DFT results

- α-cristobalite SiO2(101) with a single-silanol density of 4.9 nm⁻², reaction O-AlMeCl* + H2O → O-AlMe(OH)* + HCl (co-reactant's ligand exchange; following O-H* + AlMe2Cl → O-AlMeCl* + CH4; the grafted Al is bonded to one O and one OH of the surface), 1.63 nm² supercell: r2SCAN+rVV10 (remark: not checked against measurements; includes a rearrangement of the surface) reactant adsorption energy (negative if bound) -1.14 eV